First-principles data

amorphous InGaZnO4, Ga atom (with a share of the trapped electrons; neighbours O at 1.89, 1.90 and 1.91 Å; nearest metal Zn at 2.46 Å; 2.65 Å from the defect) at interstitial H (charge -1; as a hydroxyl; nearest metals In at 2.6 Å, Zn at 2.6 Å, Ga at 2.7 Å, In at 2.7 Å and In at 2.7 Å) | r²SCAN (remark: a learned potential made the glass; metals trap two of the electrons, and in HSE06 such forms are almost never as stable as charge +1) | defect-induced increase in the s-electron population of the atom's sphere 0.10